Calculated properties

AM05 predicts that rhombohedral CuSiPS (space group R3m) (remark: doubtful: it includes the strain energy of another functional's geometry) has a formation energy of -0.31 eV/atom. DSH gives monoclinic GaInSSe₂ (space group Cc) a calculated smallest direct gap of 3.160 eV. hybrid DFT (HSE06) predicts that tetragonal AlGa₂BN₄ (space group P4̄2m) has a calculated band gap of 4.27 eV. BEEF-vdW predicts that rhombohedral ordered Hg₀.₂₅Zn₀.₇₅S₀.₇₅Se₀.₂₅ (space group R3m) has a formation energy of -0.62 eV/atom. hybrid DFT (HSE06) predicts that Mg2PtZn (space group P63/mmc) has a lowest optical phonon at the zone centre (negative if imaginary) of 63.07 cm⁻¹. PET-OMat-S (machine-learned potential) gives orthorhombic ordered InP₀.₂As₀.₄Sb₀.₄ (space group Imm2) a lowest optical phonon at the zone centre (negative if imaginary) of 38.21 cm⁻¹, a mean lattice thermal conductivity at 300 K of 8.977 W/(m K) and a mean lattice thermal conductivity at 300 K with a single isotope of each element of 8.997 W/(m K). DFT-PBEsol gives monoclinic In₂GaB₂As₅ (space group Cm) a highest zone-centre vibration of the computed cell of 560.3 cm⁻¹ and an energy of mixing from GaB4As5 and GaIn4As5 in the Cm structure of 165.3 meV/atom. DFT-PBEsol gives W3S8O (space group Cmmm) (at 6 GPa) a lowest optical phonon at the zone centre (negative if imaginary) of -414.9 cm⁻¹.